Q: What does HSE06 give for Ta<sub>4</sub>Re in R-3m?
A: The volume is 17.2 Å³/atom.

Task: estimate the GFN1-xTB (tight binding) result for Al4PAs2Sb in P-4m2.
Answer: volume 22.4 Å³/atom

Q: What does PBEsol give for Ga<sub>2</sub>AlP<sub>3</sub> in I-4m2 ((001) in-plane biaxial strain of +2%)?
A: The volume is 20.6 Å³/atom.

Q: What does r²SCAN+D3(BJ) give for ordered W<sub>0.5</sub>Mo<sub>0.5</sub>S<sub>1.75</sub>Se<sub>0.25</sub> in P3m1?
A: The volume is 18.2 Å³/atom.